First-principles data

| formula | symmetry | case | functional | result |
|---|---|---|---|---|
| AgNaIn2Te4 | I-42m | - | SCAN | electron effective mass m* 0.09 m_e |
| khatyrkite (Al$_{2}$Cu) | - | -0.75% uniaxial strain along [100] | OFR2 | near-Fermi-level density of states (DOS, window half-width ≈ 0.2 eV) 0.338 states/eV per atom |